DFT results

Formula, Symmetry, Method, Remark, K/μ, Longitudinal speed of sound [km s⁻¹], Shear sound velocity [km s⁻¹], Average sound velocity [km s⁻¹], Θ_D [K], Minimal lattice thermal conductivity (k_min) [W/m·K]
Cu₂RhHf, "I4/mmm, tetragonal", DFT (r2SCAN), "metallic, and in good metals electrons carry most of the heat", 2.96, 4.68, 2.26, 2.54, 312, 0.87
Tb2S3, Pnma, DFT (r2SCAN), -, 1.87, 4.82, 2.69, 2.99, 319, 0.73
RhCoCaGe₂, "I-4m2, tetragonal", DFT (r2SCAN), "metallic, and in good metals electrons carry most of the heat", 1.57, 5.22, 3.07, 3.40, 393, 0.96
Am(IO3)3, P21/c, DFT (r2SCAN), -, 1.66, 2.97, 1.72, 1.90, 225, 0.56